Calculated properties

According to r2SCAN+rVV10, Ag_6 cluster on TiN(111) with NH at 100% of the next-layer N sites (lowest in energy among the heaped or upright isomers) (remark: an idealized termination) has a minimum Ag–Ag distance within the cluster of 2.66 Å, a nearest-neighbour distance to surface H of 2.31 Å, a total Bader charge of the cluster of 0.02 e, a total Hirshfeld spin moment of the cluster of 0.0 μ_B and a binding energy of the cluster to the surface, relative to the free cluster in the same frozen geometry (positive if bound) of 1.89 eV.